According to RPBE//rev-vdW-DF2, SiH4 adsorbed on Ir(211) precovered with 1.6 acac per nm² (1.82 nm² cell, acac: acetylacetonate) (remark: the same calculation in rev-vdW-DF2 missed its lab check on clean surfaces; the layer rearranges into a lower form than its reference; it may split as it lands; the search may have missed a lower arrangement of the layer) has an adsorption energy (negative if bound) of 0.14 eV.
According to rev-vdW-DF2//r2SCAN+rVV10, N2 adsorbed on amine-functionalized monoclinic HfO2(001) with bridging NH2 and bridging OH at 3.8 and 3.8 per nm², respectively (associative (non-dissociative) adsorption at 0.95 nm⁻²) (remark: not checked against measurements; the surface is metastable, as it has a lower form) has an adsorption energy (negative if bound) of -0.16 eV.
At the rev-vdW-DF2 level, Al(C2H5)3 adsorbed on Al-terminated Al3Ta(110) precovered with 8.6 CH3O per nm² (1.4 nm² cell) (remark: this method missed its lab check on clean surfaces; the layer has a lower arrangement that the search missed) shows an adsorption energy (negative if bound) of -0.62 eV.
At the optB88-vdW//rev-vdW-DF2 level, Al(CH3CH(CH2)CH3)3 adsorbed on Al-terminated RuAl(100) precovered with 1.2 dmbd per nm² (1.61 nm² cell, dmbd: 2,3-dimethylbutadiene) (remark: the same calculation in rev-vdW-DF2 missed its lab check on clean surfaces) shows an adsorption energy (negative if bound) of -1.39 eV.
At the RPBE//rev-vdW-DF2 level, adsorbed AlI on the Al-terminated ZrAl3(110) slab in the D0₂₃ structure (remark: the same calculation in rev-vdW-DF2 missed its lab check) shows an adsorption energy (negative if bound) of -1.70 eV and a formation energy (against Al(s), HI(g) and H2(g)) of -1.29 eV.
At the optB88-vdW//rev-vdW-DF2 level, iPr-dad adsorbed on Al-terminated NiAl(100) (iPr-dad: 1,4-diisopropyl-1,4-diazabutadiene) (remark: the same calculation in rev-vdW-DF2 missed its lab check) shows an adsorption energy (negative if bound) of -4.34 eV and a formation energy (against CH4(g), NH3(g) and H2(g)) of 3.85 eV.
At the r2SCAN+rVV10//rev-vdW-DF2 level, Rh(CH2CHCH2)(CO)2 adsorbed on Rh(111) precovered with 7.9 O per nm² (1.01 nm² cell) (remark: the same calculation in rev-vdW-DF2 missed its lab check on clean surfaces; the layer rearranges into a higher form than its reference, and a lower one may exist; the search may have missed a lower arrangement of the layer; the slab's lower magnetic state isn't used) shows an adsorption energy (negative if bound) of -2.57 eV and a change in adsorption energy from the clean surface (positive if weaker) of 1.21 eV.
According to rev-vdW-DF2, Cl on TaSi2(10-12), Si-terminated and precovered with 11.8 Si adatoms/nm² (in-plane cell area 1.53 nm²) (remark: this method missed its lab check on clean surfaces) has an adsorption energy (negative if bound) of -3.72 eV and a change in adsorption energy from the clean surface (positive if weaker) of -0.09 eV.
At the RPBE-D3//r2SCAN+rVV10 level, SiH2Cl2 on GaAs(110) with every top Ga capped by one OH and every top As capped by one H (associative (non-dissociative) adsorption at 0.74 nm⁻²) (remark: not checked against measurements; the surface is metastable, as it has a lower form; at best metastable, as a reacted form is lower in r2SCAN+rVV10) shows an adsorption energy (negative if bound) of -0.48 eV.
At the r2SCAN+rVV10//rev-vdW-DF2 level, CO2 adsorbed on Ru/Si-terminated CsCl-type RuSi(110) precovered with 6.2 CO per nm² (in-plane cell area 0.97 nm²) (remark: the same calculation in rev-vdW-DF2 missed its lab check on clean surfaces) shows an adsorption energy (negative if bound) of -0.28 eV and a change in adsorption energy from the clean surface (positive if weaker) of -0.05 eV.
At the ωB97M-V//r2SCAN+rVV10 level, InMe3 adsorbed on α-cristobalite SiO2(101) with 4.9 OCH3 per nm² (coverage 0.61 per nm², intact) (remark: not checked against measurements; at best metastable, as a reacted form is lower in r2SCAN+rVV10) shows an adsorption energy (negative if bound) of -0.81 eV.
At the RPBE//rev-vdW-DF2 level, atomic I on Ni-precovered (7.8 nm⁻²) Ni/Si-terminated NiSi(111) (in-plane cell area 1.16 nm²) (remark: the same calculation in rev-vdW-DF2 missed its lab check on clean surfaces) shows an adsorption energy (negative if bound) of -2.79 eV and a change in adsorption energy from the clean surface (positive if weaker) of -0.46 eV.
At the rev-vdW-DF2//r2SCAN+rVV10 level, ZrCl4 adsorbed on the clean adatom–rest-atom reconstructed Si(111)-(2×2) surface (associative (non-dissociative) adsorption at 0.65 nm⁻²) (remark: the same calculation in r2SCAN+rVV10 missed its lab check; partly dissociated, with a bond stretched by over 18%; at best metastable, as a reacted form is lower in r2SCAN+rVV10) shows an adsorption energy (negative if bound) of -1.16 eV.
At the ωB97M-V//r2SCAN+rVV10 level, SiMe3(NMe2) adsorbed on β-Si3N4(10-10) with 4.5 NH2 and 4.5 NH per nm² (associative (non-dissociative) adsorption at 0.76 nm⁻²) (remark: not checked against measurements) shows an adsorption energy (negative if bound) of -0.78 eV.
At the optB88-vdW//rev-vdW-DF2 level, the Ti(N(CH3)2)2Cl2 adsorbate on the Si/Ti-terminated Ti5Si3 (0001) surface (remark: the same calculation in rev-vdW-DF2 missed its lab check) shows an adsorption energy (negative if bound) of -3.46 eV and a formation energy (against Ti(s), CH4(g), NH3(g), HCl(g) and H2(g)) of -3.72 eV.
According to HSE06-D3//r2SCAN+rVV10, SiH2(NHtBu)2 adsorbed on GaN(0001), with NH2 on three in four of the top Ga atoms and NH3 on the rest (associative (non-dissociative) adsorption at 0.95 nm⁻²) (remark: not checked against measurements; the slab has an unscreened polarization field) has an adsorption energy (negative if bound) of -0.82 eV.
According to RPBE-D3//r2SCAN+rVV10, acetylacetone (enol) adsorbed on bare Ge(111), with adatoms and rest atoms (2×2) (coverage 0.60 per nm², intact) (remark: the same calculation in r2SCAN+rVV10 missed its lab check) has an adsorption energy (negative if bound) of -0.20 eV.
At the RPBE//rev-vdW-DF2 level, O3 on PF3-precovered Ru(0001) (2.9 PF3/nm²) (in-plane cell area 1.02 nm²) (remark: the same calculation in rev-vdW-DF2 missed its lab check on clean surfaces; an adsorbed state may be short-lived; only a state on top of the layer, and a chemisorbed one may have been missed; it may split as it lands) shows an adsorption energy (negative if bound) of -0.01 eV.
According to ωB97M-V//r2SCAN+rVV10, CH4 adsorbed on a hydroxylated MgO(111) surface with a bridging OH density of 13.1 nm⁻² (associative (non-dissociative) adsorption at 1.09 nm⁻²) (remark: not checked against measurements) has an adsorption energy (negative if bound) of -0.14 eV.
At the rev-vdW-DF2 level, SiH2Cl2 on Si-terminated Mo3Si(110) with 5.9 I atoms per nm² preadsorbed (in-plane cell area 1.35 nm²) (remark: this method missed its lab check on clean surfaces; an adsorbed state may be short-lived) shows an adsorption energy (negative if bound) of -0.26 eV.
According to rev-vdW-DF2, H2 adsorbate on the Si-terminated (011) surface of IrSi (axis setting b < a < c) precovered with 8.9 Cl atoms per nm² (in-plane cell area 1.57 nm²) (remark: this method missed its lab check on clean surfaces) has an adsorption energy (negative if bound) of -0.11 eV.
At the r2SCAN+rVV10//rev-vdW-DF2 level, Zn(C2H5)2 adsorbed on Mo(110) precovered with 3.6 C2H5 per nm² (1.12 nm² cell) (remark: the same calculation in rev-vdW-DF2 missed its lab check on clean surfaces; the layer rearranges into a higher form than its reference, and a lower one may exist; an adsorbed state may be short-lived) shows an adsorption energy (negative if bound) of -1.74 eV.
At the rev-vdW-DF2//r2SCAN+rVV10 level, MeOH adsorbed on bare anatase TiO2(001) (associative (non-dissociative) adsorption at 0.78 nm⁻²) (remark: the real surface's reconstruction is left out; the surface is metastable, as it has a lower form; at best metastable, as a reacted form is lower in r2SCAN+rVV10) shows an adsorption energy (negative if bound) of -0.95 eV.
According to rev-vdW-DF2, Si2H6 adsorbed on Si-terminated MnP-type RhSi(011) (axes b < a < c) precovered with 4.4 PF3 per nm² (1.58 nm² cell) (remark: this method missed its lab check on clean surfaces; an adsorbed state may be short-lived) has an adsorption energy (negative if bound) of -0.33 eV.